{"compound": "KFeS2 (potassium dithioferrate)", "space_group": "#119", "measured": "KFeS2 (C2/c): density 2.563 g/cm³", "method": "DFT-r2SCAN", "mass density [g/cm³]": 2.94, "crystal binding energy relative to isolated atoms [eV/atom]": 3.83}
{"compound": "KCoO2", "space_group": "I-42d", "measured": "KCoO2 (tetragonal, P4/nmm): density 3.65 g/cm³ (powder, directly measured, not X-ray density)", "method": "DFT-r2SCAN", "mass density [g/cm³]": 3.70, "formation energy ΔEcp relative to the most competing phases [meV atom⁻¹]": 22, "crystal binding energy relative to isolated atoms [eV/atom]": 4.27}
{"compound": "MnMo2Cl6", "space_group": "#131", "method": "r2SCAN+U", "mass density [g/cm³]": 3.38, "formation energy ΔEcp relative to the most competing phases [meV atom⁻¹]": 253}
{"compound": "Sc2CBr", "space_group": "#166", "method": "DFT-r2SCAN", "mass density [g/cm³]": 4.41, "formation energy ΔEcp relative to the most competing phases [meV atom⁻¹]": 14, "crystal binding energy relative to isolated atoms [eV/atom]": 5.42, "density of states at the Fermi level [per eV per atom]": 0.54}
{"compound": "AcCrO3", "space_group": "#221", "method": "r2SCAN+U", "mass density [g/cm³]": 8.88, "formation energy ΔEcp relative to the most competing phases [meV atom⁻¹]": -164}
{"compound": "MnFe4Co5", "space_group": "#83", "method": "DFT-r2SCAN", "mass density [g/cm³]": 8.27, "formation energy ΔEcp relative to the most competing phases [meV atom⁻¹]": -1, "crystal binding energy relative to isolated atoms [eV/atom]": 4.79, "density of states at the Fermi level [per eV per atom]": 0.18}
{"compound": "DyNi4B", "space_group": "P6/mmm", "method": "DFT-r2SCAN", "mass density [g/cm³]": 9.36, "formation energy ΔEcp relative to the most competing phases [meV atom⁻¹]": -23, "density of states at the Fermi level [per eV per atom]": 0.37}
{"compound": "Ni2MnAl", "space_group": "Fm-3m", "method": "DFT-PBE", "mass density [g/cm³]": 6.82, "formation energy ΔEcp relative to the most competing phases [meV atom⁻¹]": 16, "crystal binding energy relative to isolated atoms [eV/atom]": 4.60, "density of states at the Fermi level [per eV per atom]": 0.65}